First-principles data

* amorphous 3:2:1 indium-gallium-zinc oxide, Ga atom (neighbours O at 1.81, 1.83, 1.87 and 1.99 Å; nearest metal In at 3.04 Å), melt-quench model no. 3, without defects: HSE06 ΔSCF on r2SCAN geometries (remark: not checked against measurements; a learned potential made the glass) Ga 2p BE shift vs. mean Ga BE of the defect-free film 0.31 eV